Computed values

[r²SCAN+rVV10] BeLiCsBr4 (P21/m, monoclinic): me*[010] = 0.33 m0, electron effective mass along a direction 17° from the reciprocal axis c* = 0.35 m0, electron effective mass at 17° from the a axis = 0.36 m0
[DFT-r2SCAN] C9H8Br2O (P21/c, monoclinic): r2SCAN-calculated gap in the absence of spin-orbit effects = 4.02 eV
[DFT-r2SCAN] Heusler YAu2In (Fm-3m): reflectance at 450 nm = 51 %, reflectance at 550 nm = 76 %, reflectance at 633 nm = 80 %, reflectance at 650 nm = 81 %
[DFT-r2SCAN] Pd12MnMg3 (P4/mmm, tetragonal): magnetization = 0.25 T, spin polarisation P(EF) = -15 %